Task: estimate the r²SCAN on r²SCAN+rVV10 geometries result for a free-standing brookite TiO₂(001) slab with 5 cation layers (indexed on a 9.2 × 5.4 × 5.1 Å cell, bare) (remark: not checked against measurements; these methods wrongly put other TiO2 phases below rutile).
Answer: energy difference ΔE relative to the bulk tetragonal rutile (P42/mnm) phase 328.8 meV per cation and E_bulk(parent crystal) − E_bulk(rutile, P42/mnm) -28.7 meV per cation

Q: What does rev-vdW-DF2//r²SCAN+rVV10 give for the reaction O-H* + Ru(tmm)(CO)3 → O-Ru(CO)3(tmm·H)* (Ru(tmm)(CO)3 = tricarbonyl(trimethylenemethane)ruthenium) at a full inhibitor layer of CF3COOH (bound by CF3COOH + OH* → C2O2F3* + H2O; 3.4 per nm²), less one molecule per cell, on amorphous SiO₂ film surface with an areal OH density of 4.1/nm² (1.45 nm² cell) (remark: not checked against measurements; one patch of a glass that a learned potential made; the slab has a lower form)?
A: The E(adsorbed products) − E(separated reactants) is -0.09 eV.